## C on Si's site with added H near the interface of SiO2 on Si(001) (model 3), 3.6 Å into the Si from interface 1
r²SCAN results
remark: one site in one model; the same calculation in HSE06 missed its lab check
energy of the 0/-1 charge transition level above the valence-band maximum of silicon: 0.60 eV